Simulation summary

Task: estimate the DD-PBE0 + transition-state theory with r²SCAN prefactors result for interstitial H in amorphous In-Ga-Zn oxide (In:Ga:Zn = 2:3:1) (174-atom sample no. 7) (remark: a learned potential made the glass; the activation energy is too high, to judge by measurements).
Answer: base-10 logarithm of the defect diffusivity in cm²/s at 100 °C in the +1 charge state -19.9, base-10 logarithm of the defect diffusivity in cm²/s at 200 °C in the +1 charge state -16.0, base-10 logarithm of the defect diffusivity in cm²/s at 300 °C in the +1 charge state -13.5 and base-10 logarithm of the defect diffusivity in cm²/s at 400 °C in the +1 charge state -11.7

Task: estimate the r²SCAN + transition-state theory result for a-In-Ga-Zn-O (In:Ga:Zn = 1:3:6) containing an H_i defect (simulation cell of 154 atoms, sample ID 2) (remark: a learned potential made the glass; the activation energy is too high, to judge by measurements).
Answer: log D (base 10, D in cm²/s) at 100 °C with E_F pinned at the CBM and trapping in the -1 charge state -17.6, log D (base 10, D in cm²/s) at 200 °C with E_F pinned at the CBM and trapping in the -1 charge state -14.0, log D (base 10, D in cm²/s) at 300 °C with E_F pinned at the CBM and trapping in the -1 charge state -11.7 and log D (base 10, D in cm²/s) at 400 °C with E_F pinned at the CBM and trapping in the -1 charge state -10.1

Q: What does DD-PBE0 + transition-state theory with r²SCAN prefactors give for vacant O site in low-density amorphous InGaZnO₄ (mass density 4.75 g/cm³) (simulation cell of 168 atoms, sample ID 1) (remark: a learned potential made the glass; not checked against measurements)?
A: The base-10 logarithm of the defect diffusivity in cm²/s at 100 °C in the +2 charge state is -23.1, the base-10 logarithm of the defect diffusivity in cm²/s at 200 °C in the +2 charge state is -18.5, the base-10 logarithm of the defect diffusivity in cm²/s at 300 °C in the +2 charge state is -15.6 and the base-10 logarithm of the defect diffusivity in cm²/s at 400 °C in the +2 charge state is -13.5.

Task: estimate the HISS + transition-state theory with r²SCAN prefactors result for O vacancy in amorphous In–Ga–Zn–O with a cation ratio In:Ga:Zn of 1:1:4 (simulation cell of 156 atoms, sample ID 6) (remark: a learned potential made the glass; not checked against measurements; corrected for the glass's own relaxation).
Answer: base-10 logarithm of the defect diffusivity in cm²/s at 100 °C in the +2 charge state -28.2, base-10 logarithm of the defect diffusivity in cm²/s at 200 °C in the +2 charge state -22.7, base-10 logarithm of the defect diffusivity in cm²/s at 300 °C in the +2 charge state -19.1 and base-10 logarithm of the defect diffusivity in cm²/s at 400 °C in the +2 charge state -16.5

Task: estimate the HSE06 + transition-state theory with r²SCAN prefactors result for an O vacancy in amorphous In-Ga-Zn oxide (In:Ga:Zn = 1:1:2) (162-atom sample no. 8) (remark: a learned potential made the glass; not checked against measurements; corrected for the glass's own relaxation).
Answer: base-10 logarithm of the defect diffusivity in cm²/s at 100 °C in the +2 charge state -15.8, base-10 logarithm of the defect diffusivity in cm²/s at 200 °C in the +2 charge state -12.9, base-10 logarithm of the defect diffusivity in cm²/s at 300 °C in the +2 charge state -11.1 and base-10 logarithm of the defect diffusivity in cm²/s at 400 °C in the +2 charge state -9.8

Q: What does HSE06 (relaxed in HSE06) + transition-state theory with r²SCAN prefactors give for a-In-Ga-Zn-O (In:Ga:Zn = 2:1:3) containing an H_i defect (simulation cell of 162 atoms, sample ID 7) (remark: a learned potential made the glass; the activation energy is too high, to judge by measurements)?
A: The base-10 logarithm of the defect diffusivity in cm²/s at 100 °C in the +1 charge state is -18.1, the base-10 logarithm of the defect diffusivity in cm²/s at 200 °C in the +1 charge state is -14.6, the base-10 logarithm of the defect diffusivity in cm²/s at 300 °C in the +1 charge state is -12.3 and the base-10 logarithm of the defect diffusivity in cm²/s at 400 °C in the +1 charge state is -10.7.

Task: estimate the HSE06 + transition-state theory with r²SCAN prefactors result for vacant O site in amorphous Ga–Zn oxide (Ga:Zn = 1:2) (simulation cell of 156 atoms, sample ID 6) (remark: a learned potential made the glass; not checked against measurements).
Answer: log D (base 10, D in cm²/s) at 100 °C with E_F pinned at the CBM and trapping in the 0 charge state -26.9, log D (base 10, D in cm²/s) at 200 °C with E_F pinned at the CBM and trapping in the 0 charge state -21.4, log D (base 10, D in cm²/s) at 300 °C with E_F pinned at the CBM and trapping in the 0 charge state -17.8 and log D (base 10, D in cm²/s) at 400 °C with E_F pinned at the CBM and trapping in the 0 charge state -15.4

Task: estimate the HSE06 + transition-state theory with r²SCAN prefactors result for a-In-Ga-Zn-O (In:Ga:Zn = 2:1:2) containing an H_i defect (simulation cell of 161 atoms, sample ID 4) (remark: a learned potential made the glass; the activation energy is too high, to judge by measurements; corrected for the glass's own relaxation).
Answer: base-10 logarithm of the defect diffusivity in cm²/s at 100 °C in the +1 charge state -17.6, base-10 logarithm of the defect diffusivity in cm²/s at 200 °C in the +1 charge state -14.2, base-10 logarithm of the defect diffusivity in cm²/s at 300 °C in the +1 charge state -12.0 and base-10 logarithm of the defect diffusivity in cm²/s at 400 °C in the +1 charge state -10.5

Task: estimate the HSE06 (relaxed in HSE06) + transition-state theory with r²SCAN prefactors result for H interstitial in an amorphous In-Ga mixed oxide (In:Ga = 1:5 by moles of metal) (simulation cell of 180 atoms, sample ID 7) (remark: a learned potential made the glass; the activation energy is too high, to judge by measurements).
Answer: log D (base 10, D in cm²/s) at 100 °C with E_F pinned at the CBM and trapping in the -1 charge state -18.7, log D (base 10, D in cm²/s) at 200 °C with E_F pinned at the CBM and trapping in the -1 charge state -15.0, log D (base 10, D in cm²/s) at 300 °C with E_F pinned at the CBM and trapping in the -1 charge state -12.5 and log D (base 10, D in cm²/s) at 400 °C with E_F pinned at the CBM and trapping in the -1 charge state -10.8

Q: What does DD-PBE0 + transition-state theory with r²SCAN prefactors give for vacant O site in amorphous In–Ga oxide (In:Ga = 3:1) (averaged across samples) (remark: a learned potential made the glass; not checked against measurements)?
A: The base-10 logarithm of the defect diffusivity in cm²/s at 100 °C in the +2 charge state is -20.6, the base-10 logarithm of the defect diffusivity in cm²/s at 200 °C in the +2 charge state is -16.5, the base-10 logarithm of the defect diffusivity in cm²/s at 300 °C in the +2 charge state is -13.9 and the base-10 logarithm of the defect diffusivity in cm²/s at 400 °C in the +2 charge state is -12.0.

Task: estimate the DD-PBE0 + transition-state theory with r²SCAN prefactors result for vacant O site in amorphous In–Zn oxide (In:Zn = 1:2) (simulation cell of 156 atoms, sample ID 5) (remark: a learned potential made the glass; not checked against measurements; the highest saddle's energy is only estimated).
Answer: base-10 logarithm of the defect diffusivity in cm²/s at 100 °C in the +2 charge state -15.7, base-10 logarithm of the defect diffusivity in cm²/s at 200 °C in the +2 charge state -12.7, base-10 logarithm of the defect diffusivity in cm²/s at 300 °C in the +2 charge state -10.7 and base-10 logarithm of the defect diffusivity in cm²/s at 400 °C in the +2 charge state -9.4

Task: estimate the HSE06 + transition-state theory with r²SCAN prefactors result for vacant O site in amorphous Ga₂O₃ (simulation cell of 180 atoms, sample ID 8) (remark: a learned potential made the glass; not checked against measurements).
Answer: base-10 logarithm of the defect diffusivity in cm²/s at 100 °C in the +2 charge state -20.0, base-10 logarithm of the defect diffusivity in cm²/s at 200 °C in the +2 charge state -16.2, base-10 logarithm of the defect diffusivity in cm²/s at 300 °C in the +2 charge state -13.8 and base-10 logarithm of the defect diffusivity in cm²/s at 400 °C in the +2 charge state -12.1

Q: What does r²SCAN + transition-state theory give for H interstitial in an amorphous In-Ga mixed oxide (In:Ga = 1:2 by moles of metal) (simulation cell of 180 atoms, sample ID 5) (remark: a learned potential made the glass; the activation energy is too high, to judge by measurements)?
A: The log D (base 10, D in cm²/s) at 100 °C with E_F pinned at the CBM and trapping in the -1 charge state is -17.5, the log D (base 10, D in cm²/s) at 200 °C with E_F pinned at the CBM and trapping in the -1 charge state is -13.9, the log D (base 10, D in cm²/s) at 300 °C with E_F pinned at the CBM and trapping in the -1 charge state is -11.6 and the log D (base 10, D in cm²/s) at 400 °C with E_F pinned at the CBM and trapping in the -1 charge state is -10.1.

Task: estimate the r²SCAN + transition-state theory result for O vacancy in amorphous In–Ga–Zn–O with a cation ratio In:Ga:Zn of 5:1:6 (simulation cell of 162 atoms, sample ID 1) (remark: a learned potential made the glass; not checked against measurements; the highest saddle's energy is only estimated).
Answer: base-10 logarithm of the defect diffusivity in cm²/s at 100 °C in the +2 charge state -16.1, base-10 logarithm of the defect diffusivity in cm²/s at 200 °C in the +2 charge state -13.4, base-10 logarithm of the defect diffusivity in cm²/s at 300 °C in the +2 charge state -11.6 and base-10 logarithm of the defect diffusivity in cm²/s at 400 °C in the +2 charge state -10.4

Q: What does HSE06 (relaxed in HSE06) + transition-state theory with r²SCAN prefactors give for a-In-Ga-Zn-O (In:Ga:Zn = 4:2:3) containing an H_i defect (averaged across samples) (remark: a learned potential made the glass; the activation energy is too high, to judge by measurements)?
A: The base-10 logarithm of the defect diffusivity in cm²/s at 100 °C in the +1 charge state is -20.1, the base-10 logarithm of the defect diffusivity in cm²/s at 200 °C in the +1 charge state is -15.9, the base-10 logarithm of the defect diffusivity in cm²/s at 300 °C in the +1 charge state is -13.2 and the base-10 logarithm of the defect diffusivity in cm²/s at 400 °C in the +1 charge state is -11.4.

Task: estimate the DD-PBE0 + transition-state theory with r²SCAN prefactors result for O vacancy in amorphous In–Ga–Zn–O with a cation ratio In:Ga:Zn of 3:1:1 (simulation cell of 168 atoms, sample ID 7) (remark: a learned potential made the glass; not checked against measurements; the highest saddle's energy is only estimated; corrected for the glass's own relaxation).
Answer: log D (base 10, D in cm²/s) at 300 °C with E_F pinned at the CBM and trapping in the 0 charge state -9.2